Crystal	Case	Method	Remark	Result
C1 (CaF2-type) CoSi2 with Mo substituted on Si sites at the Σ11 (113)[1-10] symmetric tilt grain boundary	substituted for Si where the boundary is most open, one solute atom per 0.94 nm² of grain boundary	r²SCAN	not checked against measurements; the solute relaxes over 1 Å off that site	segregation energy relative to a substitutional site in bulk CoSi2 (negative = favorable segregation) 0.64 eV
Al substituting for Co at the coincidence interface of Si-terminated CoSi2(111) with Ti(0001)	1 solute per 0.86 nm², 7:12 surface unit cell match, twist angle 10.9°, Ti strain -2.2% and -2.2%	GGA-PBEsol	not checked against measurements; an idealized interface, with no sites tried inside the Ti; the partner has distorted; the interface was relaxed in a higher electronic state	min E_seg vs. substitutional solute in bulk CoSi2 (E_seg < 0: segregation favored) -0.68 eV
P substituting for Co at the coincidence interface of Si-terminated CoSi2(111) with two sheets of graphene	one solute atom per 1.10 nm², matched at 3:7 surface cells, rotated by 10.9°, graphene strained by 0.1% and 0.1%	RPBE+D4	not checked against measurements; an idealized interface, with no sites tried inside the graphene	min E_seg vs. substitutional solute in bulk CoSi2 (E_seg < 0: segregation favored) -1.43 eV
Cu substituting for Co at the coincidence interface of Si-terminated CoSi2(111) with Ta-terminated WC-type TaN(0001)	solute on the most compressed Co site, one per 0.86 nm², 7:12 cell match, 10.9° rotation, TaN strain -2.2% and -2.2%	r²SCAN	not checked against measurements; an idealized interface, with no sites tried inside the TaN	segregation energy relative to a substitutional site in bulk CoSi2 (negative = favorable segregation) 0.32 eV